Computed values

N_O at the 180° domain wall parallel to (100) in the tetragonal phase of PbTiO₃, pseudomorphic to SrTiO₃, q = -1, defect coordinates (0, 0.5, 0.5) referred to the non-polar parent structure, defect coverage of one per 65 Å² of wall / HSE06 on r2SCAN+rVV10 geometries (remark: not checked against measurements; uncorrected for its images' field, which can attract the wall) / binding energy to the wall (positive if they attract): 0.042 eV / size of its energy difference between the two domains: 0.000 eV
hydroxylated rutile SnO₂(110) with terminal OH at 4.7 nm⁻² and bridging OH at 4.7 nm⁻², reaction O-H* + SiMe3(NMe2) → O-SiMe3* + HNMe2 (first ligand exchange), 1.29 nm² surface cell / RPBE//r2SCAN+rVV10 (remark: r2SCAN+rVV10 missed its lab check on barriers; a barrierless path may exist; a higher saddle may lie on the way; a lower path may exist; sensitive to the slab's thickness; the saddle covers only a later part of the step) / activation barrier (from the start of the path): 1.06 eV / transition-state energy (relative to the separated reactants): 1.30 eV / reverse barrier (from the adsorbed products): 1.18 eV / overall barrier (largest rise from any state to a later one, desorption included): 1.30 eV
4H-SiC, In substitutional on Si, 4H polytype, Si(h) site, q = -1, no phonon-carrier scattering, defect concentration 1×10²⁰ cm⁻³, directionally averaged / PBEsol (partly with r2SCAN force constants) + T-matrix and Boltzmann transport (remark: the same calculation in r2SCAN missed its lab check on dopants that give free carriers; the defect's scattering is probably a little low; from a small supercell, whose images affect the defect strongly) / lattice thermal conductivity at 300 K (free paths limited by boundaries to 20 nm): 25.2 W/(m K) / lattice thermal conductivity at 300 K (free paths limited by boundaries to 100 nm): 53.5 W/(m K) / lattice thermal conductivity at 300 K (free paths limited by boundaries to 1000 nm): 85.5 W/(m K)
NH-covered Co/Si-terminated CoSi(100), surface cell area 1.17 nm² / RPBE//rev-vdW-DF2 (remark: not checked against measurements; the surface itself rearranges) / mean formation energy per adsorbate (17.9 per nm², against NH3(g) and H2(g)): 1.17 eV / mean formation energy per adsorbate (20.5 per nm², against NH3(g) and H2(g)): 1.28 eV